formula & system & method & remark & result \\
\hline
amorphous InGaZnO4 of low density (4.75 g/cm³) & Ga atom (bonded to 5 O; 3.59 Å from the defect) at an O vacancy holding one H (charge +1; as H on metal; the missing O was bonded to 1 Ga and 3 Zn; nearest metals Ga at 1.7 Å, Zn at 2.0 Å, Zn at 2.3 Å, Zn at 2.6 Å and Ga at 3.8 Å) & LAK on r2SCAN geometries & such values missed their lab check; a learned potential made the glass & ⁷¹Ga quadrupole coupling C_Q (eQV_zz/h) -10.7 MHz \\
bare C54-TiSi2(001) & surface Ti atom (bonded to 8 Si, and to Cl of the adsorbate; 0.1 Å above the adsorbate-free surface's top heavy atom) beside reacted SiMe3Cl (split into C3H9Si (on Si and Ti) and Cl (on Ti)), coverage 0.64 per nm² & PBEsol ΔSCF on r2SCAN+rVV10 geometries & its lab check passed, but had no case like this; the thin slab distorts; the surface is metastable, as it has a lower form; other products may be lower & Ti 2p3/2 CLS relative to the substrate component 0.87 eV \\